Computed values

formula, symmetry, case, method, calculated band gap [eV]
Cd₃F₂Br₂Cl₂, Fmmm, "ε_[010] = +1%, uniaxial", HSE06@PBE, 3.51